Calculated properties

We ran PET-MAD-S 1.6 (machine-learned potential) on half-Heusler HfPdSn in F-43m and found that its polycrystalline longitudinal elastic wave velocity vl is 4.394 km/s, its S-wave velocity of the polycrystalline material is 2.401 km/s and its Debye temperature ΘD from the average sound velocity is 288.8 K.